{"formula": "Ba2EuTaO6(11-20) surface", "sg": "R-3", "case": "outermost layer half a plane of O, subsurface O", "xc": "DFT (r2SCAN)", "offset of occupied surface levels above the VB edge [eV]": 0.43, "mean of the two principal surface stresses (tension positive) [N/m]": -0.2}
{"formula": "zircon-type YAsO4", "sg": "I41/amd", "case": "(101) surface, ending in Y over 2 O", "xc": "DFT (r2SCAN)", "offset of occupied surface levels above the VB edge [eV]": 0.40, "mean of the two principal surface stresses (tension positive) [N/m]": 0.5}
{"formula": "β-La2WO6", "sg": "P212121", "case": "(100) surface, ending in half a plane of La4O2 over 4 O", "xc": "DFT (r2SCAN)", "offset of occupied surface levels above the VB edge [eV]": 0.18, "mean of the two principal surface stresses (tension positive) [N/m]": 0.0}
{"formula": "La3MnGaS7(11-20) surface", "sg": "P63", "case": "outermost layer La, subsurface LaS2", "xc": "DFT (r2SCAN)", "offset of occupied surface levels above the VB edge [eV]": 0.21, "mean of the two principal surface stresses (tension positive) [N/m]": 0.3}
{"formula": "orthorhombic distrontium silicide(101) surface", "case": "outermost layer SrSi, subsurface Sr", "xc": "DFT (r2SCAN)", "offset of occupied surface levels above the VB edge [eV]": 0.22, "offset of the empty surface band minimum below the bulk CBM [eV]": 0.17, "mean of the two principal surface stresses (tension positive) [N/m]": 0.1}
{"formula": "La2O2Se", "sg": "P-3m1", "case": "(10-10) surface, ending in half a plane of Se over LaO", "xc": "DFT (r2SCAN)", "offset of occupied surface levels above the VB edge [eV]": 0.27, "mean of the two principal surface stresses (tension positive) [N/m]": -0.2}
{"formula": "Ga(SO4)F(001) surface", "sg": "P-1", "case": "outermost layer half a plane of Ga, subsurface O", "xc": "DFT (r2SCAN)", "offset of occupied surface levels above the VB edge [eV]": 0.64, "mean of the two principal surface stresses (tension positive) [N/m]": -0.6}
{"formula": "indium monoselenide(100) surface", "sg": "Pnnm", "case": "outermost layer Se, subsurface In and Se", "xc": "r2SCAN+rVV10", "offset of occupied surface levels above the VB edge [eV]": 0.21, "mean of the two principal surface stresses (tension positive) [N/m]": 0.6}
{"formula": "CsOH·2H2O(010) surface", "sg": "Pca21", "case": "outermost layer O, subsurface H", "xc": "DFT (r2SCAN)", "offset of occupied surface levels above the VB edge [eV]": 0.43, "offset of the empty surface band minimum below the bulk CBM [eV]": 0.18, "mean of the two principal surface stresses (tension positive) [N/m]": 0.1}
{"formula": "MgAl2O4", "sg": "Cmcm", "case": "(100) surface, ending in MgAl2O4 over MgAl2O4", "xc": "DFT (r2SCAN)", "offset of occupied surface levels above the VB edge [eV]": 0.14, "offset of the empty surface band minimum below the bulk CBM [eV]": 2.47, "mean of the two principal surface stresses (tension positive) [N/m]": 0.3}
{"formula": "Ba2MgB2S6(100) surface", "sg": "C2/m", "case": "outermost layer S, subsurface Ba", "xc": "DFT (r2SCAN)", "offset of occupied surface levels above the VB edge [eV]": 0.25, "mean of the two principal surface stresses (tension positive) [N/m]": 0.9}
{"formula": "CaRu2O6(10-11) surface", "sg": "P-31m", "case": "outermost layer O, subsurface O and Ru", "xc": "DFT (r2SCAN)", "offset of occupied surface levels above the VB edge [eV]": 0.36, "mean of the two principal surface stresses (tension positive) [N/m]": 0.7}
{"formula": "rubidium hexafluorohafnate(01-11) surface", "sg": "P-3m1", "case": "outermost layer 2 F, subsurface F", "xc": "DFT (r2SCAN)", "offset of occupied surface levels above the VB edge [eV]": 0.23, "mean of the two principal surface stresses (tension positive) [N/m]": 0.3}
{"formula": "K2Sn(NH2)6(11-20) surface", "sg": "R-3", "case": "outermost layer H, subsurface H, H, N, H, H, 2 N and H", "xc": "DFT (r2SCAN)", "offset of occupied surface levels above the VB edge [eV]": 0.21, "mean of the two principal surface stresses (tension positive) [N/m]": 0.1}
{"formula": "Ba2Gd(BO3)2Cl(100) surface", "sg": "P21/m", "case": "outermost layer O, subsurface Ba", "xc": "DFT (r2SCAN)", "offset of occupied surface levels above the VB edge [eV]": 0.36, "offset of the empty surface band minimum below the bulk CBM [eV]": 0.13, "mean of the two principal surface stresses (tension positive) [N/m]": 0.8}
{"formula": "SmMoO4F(10-2) surface", "sg": "P21/c", "case": "outermost layer O, subsurface F and 2 O", "xc": "DFT (r2SCAN)", "remark": "4f levels left out", "offset of occupied surface levels above the VB edge [eV]": 0.20, "mean of the two principal surface stresses (tension positive) [N/m]": 1.2}
{"formula": "SrGeS3", "sg": "C2/m", "case": "(100) surface, ending in Sr over 2 S", "xc": "r2SCAN+rVV10", "offset of occupied surface levels above the VB edge [eV]": 0.38, "mean of the two principal surface stresses (tension positive) [N/m]": -0.8}
{"formula": "kalininite (zinc thiochromite)", "case": "(110) face, outermost layer half a plane of S, subsurface half a plane of Cr, half a plane of S and ZnCrS2", "xc": "DFT (r2SCAN)", "offset of occupied surface levels above the VB edge [eV]": 0.52, "mean of the two principal surface stresses (tension positive) [N/m]": -0.2}
{"formula": "MgO2", "sg": "Pa-3", "case": "(110) surface, ending in O over Mg2O2", "xc": "DFT (r2SCAN)", "offset of occupied surface levels above the VB edge [eV]": 0.39, "offset of the empty surface band minimum below the bulk CBM [eV]": 1.00, "mean of the two principal surface stresses (tension positive) [N/m]": 1.2}
{"formula": "double perovskite Ca2CoTeO6(010) surface", "case": "outermost layer O, subsurface O", "xc": "r2SCAN+U", "offset of occupied surface levels above the VB edge [eV]": 0.13, "mean of the two principal surface stresses (tension positive) [N/m]": 0.0}
{"formula": "SrCaVF6(10-12) surface", "sg": "P-31c", "case": "outermost layer 2 F, subsurface F", "xc": "r2SCAN+U", "offset of occupied surface levels above the VB edge [eV]": 0.29, "mean of the two principal surface stresses (tension positive) [N/m]": 0.5}
{"formula": "EuAl3(BO3)4", "sg": "C2", "case": "(100) surface, ending in O over half a plane of O, AlB, half a plane of O and O", "xc": "DFT (r2SCAN)", "offset of occupied surface levels above the VB edge [eV]": 0.16, "mean of the two principal surface stresses (tension positive) [N/m]": 0.6}
{"formula": "Na(H3PO4)(HSO4)", "sg": "P21", "case": "(101) face, outermost layer Na, subsurface H", "xc": "r2SCAN+rVV10", "offset of occupied surface levels above the VB edge [eV]": 0.71, "mean of the two principal surface stresses (tension positive) [N/m]": 0.2}
{"formula": "Cs3Yb(SO4)3", "sg": "Cc", "case": "(010) surface, ending in CsO over Cs", "xc": "DFT (r2SCAN)", "offset of occupied surface levels above the VB edge [eV]": 0.12, "mean of the two principal surface stresses (tension positive) [N/m]": 0.1}